DFT results

Task: estimate the DFT-LDA result for the neutral S vacancy (site 2 of 2) in K1 S2 Ti1 [R3m] (supercell size: 28 atoms).
Answer: D(E) averaged from about 0.4 eV below to about 0.4 eV above E_F 0.646 states/eV per atom

Task: estimate the r2SCAN meta-GGA result for Mo substituting for W (next to 1 C and 5 N) in NbW3CN3 [Cm] (1 in 9).
Answer: D(E) averaged from about 0.4 eV below to about 0.4 eV above E_F 0.357 states/eV per atom